Computed values

Task: estimate the r2SCAN+rVV10 result for rhombohedral TlGdPo₂ (R3̄m, No. 166).
Answer: n-type DOS effective mass 3.0 mₑ, Nc at 300 K 1.3e+20 cm⁻³, energy of the next same-spin conduction band above the lowest conduction band 0.04 eV, hole mass 0.23 mₑ, hole density-of-states effective mass 0.23 mₑ and VB effective density of states at 300 K 2.8e+18 cm⁻³

Q: What does r2SCAN+rVV10 give for triclinic C₁₄H₂₀ClIrN₂S (P1̄, No. 2)?
A: The n-type DOS effective mass is 15 mₑ, the Nc at 300 K is 1.4e+21 cm⁻³, the energy separation to the next conduction band is 0.01 eV, the hole mass is 8.9 mₑ, the hole density-of-states effective mass is 7.8 mₑ and the VB effective density of states at 300 K is 5.5e+20 cm⁻³.

Q: What does DFT (r2SCAN) give for tetragonal CdPrSbO (P4/nmm, No. 129)?
A: The n-type DOS effective mass is 2.5 mₑ, the Nc at 300 K is 1e+20 cm⁻³, the energy separation to the next conduction band is 0.00 eV, the hole mass is 0.38 mₑ, the hole density-of-states effective mass is 2.5 mₑ and the VB effective density of states at 300 K is 9.7e+19 cm⁻³.

Q: What does DFT (r2SCAN) give for RbTa(PO4)2 (P-3)?
A: The n-type DOS effective mass is 12 mₑ, the Nc at 300 K is 1e+21 cm⁻³, the energy separation to the next conduction band is 0.06 eV, the hole mass is 5.2 mₑ, the hole density-of-states effective mass is 8.8 mₑ and the VB effective density of states at 300 K is 6.5e+20 cm⁻³.

Q: What does DFT (r2SCAN) give for orthorhombic GaScZnO₄ (Imma, No. 74)?
A: The n-type DOS effective mass is 0.31 mₑ, the Nc at 300 K is 4.4e+18 cm⁻³, the energy separation to the next conduction band is 1.52 eV, the hole mass is 2.0 mₑ, the hole density-of-states effective mass is 3.9 mₑ and the VB effective density of states at 300 K is 2e+20 cm⁻³.

Task: estimate the r2SCAN+rVV10 result for rhombohedral EuCa₃Br₈ (R3̄m, No. 166).
Answer: n-type DOS effective mass 1.4 mₑ, Nc at 300 K 4.2e+19 cm⁻³, energy of the next same-spin conduction band above the lowest conduction band 0.53 eV, spin splitting between the conduction band edges 0.53 eV, hole mass 15 mₑ and hole density-of-states effective mass 7.1 mₑ

Q: What does r2SCAN+rVV10 give for Tl3TmSb2Se6 (C2/m)?
A: The n-type DOS effective mass is 0.27 mₑ, the Nc at 300 K is 3.5e+18 cm⁻³, the energy separation to the next conduction band is 0.80 eV, the hole mass is 0.97 mₑ, the hole density-of-states effective mass is 1.2 mₑ and the VB effective density of states at 300 K is 3.2e+19 cm⁻³.

Task: estimate the DFT (r2SCAN) result for tetragonal Nd₄Si₂O₇S₃ (I4₁/amd, No. 141).
Answer: n-type DOS effective mass 3.4 mₑ, Nc at 300 K 1.6e+20 cm⁻³, energy separation to the next conduction band 0.03 eV, hole mass 15 mₑ, hole density-of-states effective mass 9.2 mₑ and VB effective density of states at 300 K 7e+20 cm⁻³

Task: estimate the DFT (r2SCAN) result for triclinic TiMgSiO₅ (P1, No. 1).
Answer: n-type DOS effective mass 7.4 mₑ, Nc at 300 K 5.1e+20 cm⁻³, energy separation to the next conduction band 0.11 eV, hole mass 3.1 mₑ, hole density-of-states effective mass 7.1 mₑ and VB effective density of states at 300 K 4.7e+20 cm⁻³

Task: estimate the DFT (r2SCAN) result for Fr2BaP2O6 (R-3m).
Answer: n-type DOS effective mass 0.48 mₑ, Nc at 300 K 8.5e+18 cm⁻³, energy separation to the next conduction band 0.94 eV, hole mass 2.3 mₑ, hole density-of-states effective mass 4.9 mₑ and VB effective density of states at 300 K 2.7e+20 cm⁻³

Task: estimate the DFT (r2SCAN) result for orthorhombic LiNaCsH₃ (Cmcm, No. 63).
Answer: n-type DOS effective mass 1.2 mₑ, Nc at 300 K 3.5e+19 cm⁻³, energy separation to the next conduction band 0.00 eV, hole mass 0.88 mₑ, hole density-of-states effective mass 1.1 mₑ and VB effective density of states at 300 K 3e+19 cm⁻³

Q: What does r2SCAN+U give for triclinic IrFeLi₃O₅ (P1̄, No. 2)?
A: The n-type DOS effective mass is 20 mₑ, the Nc at 300 K is 2.2e+21 cm⁻³, the energy of the next same-spin conduction band above the lowest conduction band is 0.00 eV, the hole mass is 4.9 mₑ, the hole density-of-states effective mass is 6.8 mₑ and the VB effective density of states at 300 K is 4.5e+20 cm⁻³.

Task: estimate the DFT (r2SCAN) result for tetragonal KCO (I4/mmm, No. 139).
Answer: n-type DOS effective mass 0.73 mₑ, Nc at 300 K 1.6e+19 cm⁻³, energy separation to the next conduction band 1.92 eV, hole mass 2.8 mₑ, hole density-of-states effective mass 11 mₑ and VB effective density of states at 300 K 9.5e+20 cm⁻³

Q: What does r2SCAN+rVV10 give for triclinic C₁₃H₁₂BrCl₂NO₅ (P1̄, No. 2)?
A: The n-type DOS effective mass is 8.7 mₑ, the Nc at 300 K is 6.4e+20 cm⁻³, the energy separation to the next conduction band is 0.02 eV, the hole mass is 10 mₑ, the hole density-of-states effective mass is 6.5 mₑ and the VB effective density of states at 300 K is 4.1e+20 cm⁻³.

Q: What does r2SCAN+rVV10 give for orthorhombic K₅RbO₂Cl₂ (Amm2, No. 38)?
A: The n-type DOS effective mass is 0.43 mₑ, the Nc at 300 K is 7e+18 cm⁻³, the energy separation to the next conduction band is 1.78 eV, the hole mass is 1.9 mₑ, the hole density-of-states effective mass is 3.8 mₑ and the VB effective density of states at 300 K is 1.8e+20 cm⁻³.

Q: What does DFT (r2SCAN) give for monoclinic PuLaK₂O₄ (P2/m, No. 10)?
A: The n-type DOS effective mass is 4.1 mₑ, the Nc at 300 K is 2.1e+20 cm⁻³, the energy of the next same-spin conduction band above the lowest conduction band is 0.25 eV, the hole mass is 25 mₑ, the hole density-of-states effective mass is 13 mₑ and the VB effective density of states at 300 K is 1.2e+21 cm⁻³.

Q: What does r2SCAN+rVV10 give for trigonal CdCeI₆ (P3̄1m, No. 162)?
A: The n-type DOS effective mass is 31 mₑ, the Nc at 300 K is 4.4e+21 cm⁻³, the energy separation to the next conduction band is 0.11 eV, the hole mass is 1.3 mₑ, the hole density-of-states effective mass is 2.0 mₑ and the VB effective density of states at 300 K is 6.9e+19 cm⁻³.

Q: What does DFT (r2SCAN) give for monoclinic TiPbSiO₅ (C2/c, No. 15)?
A: The n-type DOS effective mass is 6.2 mₑ, the Nc at 300 K is 3.9e+20 cm⁻³, the energy separation to the next conduction band is 0.02 eV, the hole mass is 1.0 mₑ, the hole density-of-states effective mass is 1.1 mₑ and the VB effective density of states at 300 K is 2.8e+19 cm⁻³.

Task: estimate the DFT (r2SCAN) result for monoclinic MoLa₂SiO₈ (P2₁/c, No. 14).
Answer: n-type DOS effective mass 14 mₑ, Nc at 300 K 1.3e+21 cm⁻³, energy separation to the next conduction band 0.00 eV, hole mass 5.1 mₑ, hole density-of-states effective mass 6.5 mₑ and VB effective density of states at 300 K 4.1e+20 cm⁻³

Task: estimate the DFT (r2SCAN) result for trigonal MgCuF₆ (P312, No. 149).
Answer: n-type DOS effective mass 8.8 mₑ, Nc at 300 K 6.5e+20 cm⁻³, spin splitting between the conduction band edges 0.60 eV, hole mass 3.9 mₑ, hole density-of-states effective mass 5.4 mₑ and VB effective density of states at 300 K 3.2e+20 cm⁻³

Q: What does DFT (r2SCAN) give for Li3TaO4 (P2/c)?
A: The n-type DOS effective mass is 7.7 mₑ, the Nc at 300 K is 5.4e+20 cm⁻³, the energy separation to the next conduction band is 0.00 eV, the hole mass is 4.3 mₑ, the hole density-of-states effective mass is 5.5 mₑ and the VB effective density of states at 300 K is 3.3e+20 cm⁻³.

Q: What does r2SCAN+rVV10 give for rhombohedral Ta₂O₁₁Se₂ (R3̄m, No. 166)?
A: The n-type DOS effective mass is 1.6 mₑ, the Nc at 300 K is 5.1e+19 cm⁻³, the energy separation to the next conduction band is 0.28 eV, the hole mass is 3.5 mₑ, the hole density-of-states effective mass is 18 mₑ and the VB effective density of states at 300 K is 1.9e+21 cm⁻³.

Task: estimate the r2SCAN+rVV10 result for LiTlI4 (I-4).
Answer: n-type DOS effective mass 0.86 mₑ, Nc at 300 K 2e+19 cm⁻³, energy separation to the next conduction band 2.81 eV, hole mass 1.5 mₑ, hole density-of-states effective mass 2.9 mₑ and VB effective density of states at 300 K 1.2e+20 cm⁻³

Task: estimate the r2SCAN+rVV10 result for tetragonal VAg₂LiSe₄ (I4̄2m, No. 121).
Answer: n-type DOS effective mass 0.59 mₑ, Nc at 300 K 1.1e+19 cm⁻³, energy separation to the next conduction band 0.55 eV, hole mass 1.5 mₑ, hole density-of-states effective mass 3.5 mₑ and VB effective density of states at 300 K 1.6e+20 cm⁻³